Simulation summary

CrMoV2 in Fm-3m, No. 225, neutral vacancy on the vanadium sublattice (v_{V}), 32-site supercell by r²SCAN -> average nearest-neighbor outward relaxation at the defect site -0.078 angstrom, maximum host-atom displacement 0.134 angstrom
Ag3RhCa4 in R-3m, No. 166, neutral vacancy on the Ag sublattice (V_{Ag}) (next to 3 Ag, 8 Ca and 3 Rh), 32-site supercell by r²SCAN -> average nearest-neighbor outward relaxation at the defect site -0.004 angstrom, maximum host-atom displacement 0.174 angstrom